* 5-atom Ti nucleus on a substrate-free MoS2 monolayer with one S vacancy for every 16 top S sites, lowest in energy among the flat-lying isomers: r2SCAN+rVV10 (remark: the flat form isn't level) r_min(Ti-Ti) within the cluster 2.74 Å, minimum distance to surface S atoms 2.24 Å, Bader net charge on the supported cluster (positive = electron-deficient) 4.32 e, m_s of the cluster (Hirshfeld, net) 1.8 μ_B, binding energy of the cluster to the surface, relative to the free cluster in the same frozen geometry (positive if bound) 12.36 eV
* Ti_4 on clean tetragonal W2N(001) (β-Mo2N structure), lowest-energy non-flat-lying structure: PBEsol (remark: the surface is metastable, as it has a lower form) r_min(Ti-Ti) within the cluster 2.64 Å, minimum distance to surface N atoms 2.04 Å, Bader net charge on the supported cluster (positive = electron-deficient) 2.03 e, m_s of the cluster (Hirshfeld, net) 3.6 μ_B, binding energy of the cluster to the surface, relative to the free cluster in the same frozen geometry (positive if bound) 10.96 eV
* a 5-atom Ti cluster on TiN(111), with a full layer of O in the places of the next N, lowest heaped or upright form: r2SCAN+rVV10 (remark: an idealized termination) r_min(Ti-Ti) within the cluster 2.47 Å, minimum distance to surface O atoms 1.90 Å, Bader net charge on the supported cluster (positive = electron-deficient) 4.62 e, m_s of the cluster (Hirshfeld, net) 4.1 μ_B, binding energy of the cluster to the surface, relative to the free cluster in the same frozen geometry (positive if bound) 14.21 eV
* Ti2 cluster adsorbed on clean alpha-Al2O3(0001), lowest in energy among the flat-lying isomers: r2SCAN+rVV10 r_min(Ti-Ti) within the cluster 2.63 Å, minimum distance to surface O atoms 2.12 Å, Bader net charge on the supported cluster (positive = electron-deficient) 2.03 e, m_s of the cluster (Hirshfeld, net) 3.4 μ_B, binding energy of the cluster to the surface, relative to the free cluster in the same frozen geometry (positive if bound) 6.04 eV
* Ti_5 on clean β-Mo2N(001), lowest in energy among the flat-lying isomers: PBEsol r_min(Ti-Ti) within the cluster 2.73 Å, minimum distance to surface N atoms 1.90 Å, Bader net charge on the supported cluster (positive = electron-deficient) 3.23 e, m_s of the cluster (Hirshfeld, net) 0.0 μ_B, binding energy of the cluster to the surface, relative to the free cluster in the same frozen geometry (positive if bound) 17.96 eV
* a 2-atom Ti cluster on 4H-SiC(0001), with one H on each top Si atom, lowest form found, including any reaction with the surface: r2SCAN+rVV10 (remark: it reacts with the surface, and a lower structure may well be missing) r_min(Ti-Ti) within the cluster 2.46 Å, minimum distance to surface H atoms 1.83 Å, Bader net charge on the supported cluster (positive = electron-deficient) 2.41 e, m_s of the cluster (Hirshfeld, net) 0.0 μ_B, binding energy of the cluster to the surface, relative to the free cluster in the same frozen geometry (positive if bound) 4.58 eV
* 2-atom Ti nucleus on a Ru(0001) substrate, lowest in energy among the flat-lying isomers: r2SCAN+rVV10 r_min(Ti-Ti) within the cluster 3.23 Å, minimum distance to surface Ru atoms 2.27 Å, Bader net charge on the supported cluster (positive = electron-deficient) 2.12 e, m_s of the cluster (Hirshfeld, net) 0.0 μ_B, binding energy of the cluster to the surface, relative to the free cluster in the same frozen geometry (positive if bound) 10.57 eV
* Ti_3 cluster on α-cristobalite SiO2(101) with 4.9 single silanols per nm², lowest-energy non-flat-lying structure: r2SCAN+rVV10 (remark: may include a change of the surface itself) r_min(Ti-Ti) within the cluster 2.40 Å, minimum distance to surface O atoms 2.16 Å, Bader net charge on the supported cluster (positive = electron-deficient) 1.17 e, m_s of the cluster (Hirshfeld, net) 4.0 μ_B, binding energy of the cluster to the surface, relative to the free cluster in the same frozen geometry (positive if bound) 2.40 eV
* a 6-atom Ti cluster on monolayer h-BN, lowest heaped or upright form: r2SCAN+rVV10 r_min(Ti-Ti) within the cluster 2.33 Å, minimum distance to surface N atoms 2.17 Å, Bader net charge on the supported cluster (positive = electron-deficient) 1.94 e, m_s of the cluster (Hirshfeld, net) 0.1 μ_B, binding energy of the cluster to the surface, relative to the free cluster in the same frozen geometry (positive if bound) 3.71 eV